DFT results

C₈H₂₂Br₂Si₃ (space group C2/c) was studied in r2SCAN+rVV10, where its C46 equals -0.2 GPa.
Fe₂NiPt₃ (space group Cmmm) was studied in r²SCAN, where its nearest-neighbour Fe–Pt distance equals 2.63 angstrom and its nearest-neighbour Ni–Pt distance equals 2.66 angstrom.